formula  space group  case  theory  remark  result
Fe72Si15Ta13 metallic glass  -  -  r2SCAN  a learned potential made the glass  tensile modulus 148.438 GPa
monoclinic AlNbO4  -  Ti_Nb defect  r²SCAN with HSE06 band edges  further charges may be stable  (0/-) CTL above the VBM 1.44 eV; (0/-) CTL below the CBM 3.23 eV
SrPd(SeO3)2  No. 15  -  r2SCAN  -  rms displacement of Se along the a axis at 298 K 0.109 Å; u_rms(Se) along b at 298 K 0.097 Å; √⟨u_c²⟩ of Se at 298 K 0.099 Å; rms displacement of O along the a axis at 298 K 0.143 Å; u_rms(O) along b at 298 K 0.111 Å; √⟨u_c²⟩ of O at 298 K 0.113 Å
Zr2Pt9Au  No. 123  -  r2SCAN  -  electric field gradient V_zz at Au 4.01 ×10²¹ V/m²; η_Q(Au) 0.00; magnitude of C_Q(Au) 53.1 MHz; max. NQR freq. (Au) 26.5 MHz